DFT results

With r2SCAN, we obtain for the W-Mo compound W6Mo in P-1, no. 2 a volume per atom of 16 Å³/atom.
Calculations on MgSn2Br6 in P-31m with PET-MAD-S 1.6+D3(BJ) (machine-learned potential) yield a volume per atom of 31 Å³/atom.
Calculations on TeSe in P2 with r²SCAN+rVV10 yield a volume per atom of 31 Å³/atom.
With MACE-MPA-0 (machine-learned potential), we obtain for Mg5ZnS2Se3Te in Pm, no. 6 a volume per atom of 26 Å³/atom.